Computed values

TaFeB [P6̄2m] was studied in r2SCAN+DMFT at 600 K with a fixed double counting, where its light transmittance τ_v (metal film, thickness 10 nm, DMFT) equals 18 %, its E_g from paramagnetic DMFT optics equals 0.0 eV, its DMFT optical spectral weight below 0.5 eV relative to band theory equals 78 %, its α(5000 nm) from DMFT equals 26.4 per μm, its reflectance at a wavelength of 5000 nm from dynamical mean-field theory equals 79 % and its α_sol (flat surface, DMFT) equals 43.8 %.
ScWC₂ [I4₁/amd] was studied in r2SCAN meta-GGA, where its B_0 equals 278 GPa.
Within r2SCAN+rVV10, La₂Te [I4/mmm] is found to have an ω_p,mid/ω_p,max (principal values) of 1, a solar-weighted absorptance of a planar surface of 42 %, a visible light transmittance of a film 10 nm thick of 43 %, a Q_LSP (−ε′/ε″) at 633 nm of 0.56, an optical reflectance for 633 nm light of 61 % and an absolute reflectance anisotropy between polarizations at 633 nm of 11 points.
Within r2SCAN meta-GGA, YbBr2 [Pnnm] is found to have a magnetic moment per atom of 0.00 Bohr magnetons per atom.
SrAgBi [P6₃/mmc] was studied in DFT (PBEsol), where its volumetric mass density equals 7.71 g/cm3, its formation energy ΔE_cp relative to the most competing phases equals 6 meV/atom and its total density of states (TDOS) at E_F equals 0.04 per eV per atom.
Within r2SCAN meta-GGA, YMg3Rh [P21/m] is found to have a magnetic moment per atom of 0.00 Bohr magnetons per atom.
Within r2SCAN meta-GGA, AgMg₂InSe₄ [Pmn2₁] is found to have an atomic volume of 27.2 Å³/atom.
CdNbO3Cl [Pnma] was studied in r2SCAN+rVV10, where its B_0 equals 66 GPa.
The (010) surface of Bi2Ga4O9 [Pbam] was studied in r2SCAN meta-GGA, where its IP equals 5.95 eV.
Within r2SCAN meta-GGA, YRh₂Si₂ [I4/mmm] is found to have a ρ(300 K) for 8 nm × 8 nm wire (r2SCAN, SOC-corrected where applicable) of 22.8 μΩ-cm, a r2SCAN Drude scattering time τ of electrons at room temperature, including any SOC correction of 14.0 fs, a r2SCAN Ziman electron-phonon resistivity at 77 K, SOC-corrected where applicable of 2.19 μΩ-cm, a ħω_p (r2SCAN, incl. any SOC correction) of 4.31 eV, a (1/ρ)(dρ/dT) of the phonon-limited resistivity at room temperature in r2SCAN with any SOC correction of 0.395 % per K and a ρ_max/ρ_min over directions (r2SCAN, SOC-corrected where applicable) of 2.16.
Within r2SCAN+U+rVV10, MgHfCl₆ [P3̄1c] is found to have a calculated smallest direct band-gap energy E_g,dir of 4.57 eV.
Within r2SCAN meta-GGA, Ni₆Zn₂C [P4/mmm] is found to have an atomic volume of 10.6 Å³/atom.